DFT results

According to r²SCAN+rVV10, Bi2In4Mg (Cmmm) has a shear modulus G of 7.4 GPa, an E-modulus of 20.8 GPa, a Poisson's ratio of 0.41, a D_calc of 7.63 g/cm^3, a bulk modulus B of 37.6 GPa and a universal elastic anisotropy index of 2.0.
At the r²SCAN+rVV10 level, BiSr2As2 (P4/mbm) shows a VLT (10 nm film) of 36 %, a bandwidth of hyperbolic dispersion of 0.19 eV and a mean interband ε″ (800–2500 nm) of 26.